Computed values

At the the RPA on the bulk modulus (on r²SCAN's orbitals) level, YMgRh2IrZn in Cmc21 shows a bulk modulus in the random-phase approximation of 146 GPa.
According to the RPA on the bulk modulus (on r²SCAN's orbitals), Hg₂AuRh₃Y₂ in Pmmm has a bulk modulus in the random-phase approximation of 142 GPa.
At the the RPA on the bulk modulus (on r²SCAN's orbitals) level, Ti₄O₄N in I4/m shows a bulk modulus in the random-phase approximation of 213 GPa.
At the the RPA on the bulk modulus (on r²SCAN's orbitals) level, BiNb₆Sb in Pm3̄ shows a bulk modulus in the random-phase approximation of 175 GPa.